With GGA-PBEsol, we obtain for YScInN3 [Imm2] a static dielectric constant ε0 of 52.8. Calculations on monoclinic Hf2Si2SO7 [Cm] with SCAN yield a hole conductivity effective mass (directional harmonic mean) of 1.540 mₑ. Calculations on a sheet of Mo3S4Se2 (-1% biaxial strain in its plane) with SevenNet-0 (machine-learned potential) yield a softest optical mode frequency at q = 0 (negative if unstable) of 73.60 cm^-1. Calculations on orthorhombic IrWO5 [Amm2] (ε_[010] = -1%, uniaxial) with PET-MAD-S 1.6 (machine-learned potential) yield an energy relative to the unstrained structure of 1.499 meV/atom and a uniaxial stress σ (positive in tension) of -3.674 GPa.